Simulation summary

rhombohedral PdNiCu$_2$(11$\bar{2}$0) surface [R$\bar{3}$m], thickness t = 6.5 Å
functional: HSE06
near-Fermi-level density of states (DOS, window half-width ≈ 0.2 eV): 0.229 states/eV per atom
spin polarization around the Fermi energy: -7.41 %
maximum local spin moment: 1.100 Bohr magnetons

hexagonal Ta$_2$BP(11$\bar{2}$0) surface [P6$_3$/mmc], thickness t = 8.3 Å
functional: r2SCAN
near-Fermi-level density of states (DOS, window half-width ≈ 0.2 eV): 0.500 states/eV per atom

tetragonal Hf$_3$Mn$_2$Pd(1 0 1) surface [P4/mmm], thickness t = 9.0 Å
functional: MS-B86bl
near-Fermi-level density of states (DOS, window half-width ≈ 0.2 eV): 0.664 states/eV per atom
spin polarization around the Fermi energy: -9.33 %
maximum local spin moment: 4.128 Bohr magnetons

Zr$_2$Zn$_2$GaAl, slab cut parallel to the (11$\bar{2}$0) plane, thickness ≈ 8 Å, Sn substituted for the outermost Al
functional: MS0
near-Fermi-level density of states (DOS, window half-width ≈ 0.2 eV): 0.506 states/eV per atom

tetragonal Sc$_2$HfIn$_3$(1 0 1) surface [P4/mmm], thickness t = 9.2 Å
functional: r2SCAN+D3(BJ)-ATM
near-Fermi-level density of states (DOS, window half-width ≈ 0.2 eV): 0.861 states/eV per atom

tetragonal Ni$_3$Cu(1 1 0) surface [P4/mmm], thickness t = 8.7 Å
functional: LDA
near-Fermi-level density of states (DOS, window half-width ≈ 0.2 eV): 1.649 states/eV per atom
spin polarization around the Fermi energy: -71.67 %
maximum local spin moment: 0.685 Bohr magnetons

hexagonal V$_4$InGaC$_2$(11$\bar{2}$0) surface [P$\bar{6}$m2], thickness t = 4.4 Å
functional: HSEsol
remark: doubtful
near-Fermi-level density of states (DOS, window half-width ≈ 0.2 eV): 0.274 states/eV per atom

Au3Sn4 [C2/m], (100) surface, 3.8 Å film
functional: vdW-DF3-opt2
near-Fermi-level density of states (DOS, window half-width ≈ 0.2 eV): 0.648 states/eV per atom

ZrTaIr2 [P4/mmm], (110) surface, 8.4 Å film
functional: optB88-vdW
near-Fermi-level density of states (DOS, window half-width ≈ 0.2 eV): 0.909 states/eV per atom

Y2PdGa [P4/mmm]
functional: LDA
near-Fermi-level density of states (DOS, window half-width ≈ 0.2 eV): 0.575 states/eV per atom
average band velocity magnitude at E$_F$: 4.048 10⁵ m/s

tetragonal Rh$_8$Pd(1 0 0) surface [I4/mmm], thickness t = 8.0 Å
functional: HSE06
near-Fermi-level density of states (DOS, window half-width ≈ 0.2 eV): 0.901 states/eV per atom

HfCu2 [P6/mmm], (11-20) surface, 8.4 Å film
functional: HSE06
remark: doubtful
near-Fermi-level density of states (DOS, window half-width ≈ 0.2 eV): 0.542 states/eV per atom

hexagonal EuPdP(11$\bar{2}$0) surface [P6$_3$/mmc], thickness t = 6.2 Å
functional: HSE06
remark: doubtful: the cells may be in different spin or electronic states, so their differences needn't come from the stated change
near-Fermi-level density of states (DOS, window half-width ≈ 0.2 eV): 0.512 states/eV per atom
spin polarization around the Fermi energy: 59.15 %

tetragonal YZnSn$_2$ [P4/nmm]
functional: rVV10
near-Fermi-level density of states (DOS, window half-width ≈ 0.2 eV): 0.416 states/eV per atom

trigonal Ba$_2$Ag(10$\bar{1}$0) surface [P$\bar{3}$m1], thickness t = 16.4 Å
functional: r2SCAN+SOC
near-Fermi-level density of states (DOS, window half-width ≈ 0.2 eV): 0.996 states/eV per atom

CuInSn [R-3m], (11-20) surface, 4.5 Å film
functional: MS0
remark: doubtful
near-Fermi-level density of states (DOS, window half-width ≈ 0.2 eV): 0.430 states/eV per atom

V8AlGe2 [C2/m], (001) surface, 5.6 Å film
functional: PBEsol
near-Fermi-level density of states (DOS, window half-width ≈ 0.2 eV): 1.237 states/eV per atom

monoclinic Ba$_2$Mg$_2$Ga(0 0 1) surface [C2/c], thickness t = 11.2 Å
functional: r2SCAN+D3(BJ)
near-Fermi-level density of states (DOS, window half-width ≈ 0.2 eV): 0.737 states/eV per atom

tetragonal NbRu$_5$Si$_4$(1 1 0) surface [P4/mmm], thickness t = 4.1 Å
functional: r2SCAN
near-Fermi-level density of states (DOS, window half-width ≈ 0.2 eV): 0.753 states/eV per atom

monoclinic Sr$_4$Mg$_3$Zn$_2$ [C2/m]
functional: HSE06
near-Fermi-level density of states (DOS, window half-width ≈ 0.2 eV): 0.666 states/eV per atom

BaPt4Si4 [I4/m], (001) surface, 4.6 Å film
functional: r2SCAN
remark: doubtful
near-Fermi-level density of states (DOS, window half-width ≈ 0.2 eV): 0.322 states/eV per atom

SnAu [Pm-3m], (110) surface, 12.3 Å film
functional: HSE06
near-Fermi-level density of states (DOS, window half-width ≈ 0.2 eV): 0.287 states/eV per atom

tetragonal YSc$_2$Ir$_3$(1 0 1) surface [P4/mmm], thickness t = 12.3 Å
functional: PBEsol
remark: doubtful
near-Fermi-level density of states (DOS, window half-width ≈ 0.2 eV): 0.481 states/eV per atom

tetragonal Co$_2$ZnAl$_3$(1 1 0) surface [P4/mmm], thickness t = 4.0 Å
functional: r2SCAN
remark: doubtful
near-Fermi-level density of states (DOS, window half-width ≈ 0.2 eV): 0.358 states/eV per atom
spin polarization around the Fermi energy: -25.18 %